Simulation summary

LAK on r2SCAN geometries gives a Zn atom (bonded to 4 O; 2.74 Å from the defect) at interstitial H (charge -1; as a hydroxyl; nearest metals Ga at 2.3 Å, Zn at 2.4 Å, Zn at 2.7 Å, Ga at 2.8 Å and In at 2.9 Å) in InGaZnO4 in a low-density amorphous state at 5.53 g/cm³ (remark: such values missed their lab check; a learned potential made the glass; metals trap two of the electrons, and in HSE06 such forms are almost never as stable as charge +1; the sign means little, as η is near 1) a ⁶⁷Zn quadrupolar coupling constant C_Q of -14.1 MHz.